Ca2Rh in Fm-3m, (111) surface, 7.9 Å film | HSE06 | D(E) averaged from about 0.2 eV below to about 0.2 eV above E<sub>F</sub> 0.616 states/eV per atom
tetragonal TaCo<sub>2</sub>Ni(100) slab in I-4m2, No. 119, 5.4 Å thick | vdW-DF-cx (remark: doubtful: it includes the strain energy of another functional's geometry) | γ<sub>surf</sub> 3.49 J/m2
tetragonal Sc<sub>2</sub>MoO<sub>6</sub>(001) slab in P4<sub>2</sub>/mnm, No. 136, 4.6 Å thick | HSE06 | γ<sub>surf</sub> 1.64 J/m2
C40 CrSi<sub>2</sub>(0001) slab, 10.5 Å thick | rSCAN | E<sub>vac</sub> − E<sub>F</sub> 4.29 eV; vs expt.: CrSi2 (P6222): work function = 3.7 eV
Cd2Zn2S3Se in Cm | r²SCAN | E<sub>form</sub> -0.87 eV atom⁻¹
Y2ScTe2 in P4/mbm | MACE-MPA-0 (machine-learned potential) | cell volume per atom 26.5 Å3/atom
Sc7Hf2 in P-31m | PBEsol | D(E) averaged from about 0.4 eV below to about 0.4 eV above E<sub>F</sub> 1.537 states/eV per atom
tetragonal Ni<sub>3</sub>Fe in P4/mmm, No. 123, point defect Mn<sub>Ni</sub> (next to 12 Ni), substitution level 1/24 | SevenNet-0 (machine-learned potential) | substitution energy E<sub>sub</sub> -0.31 eV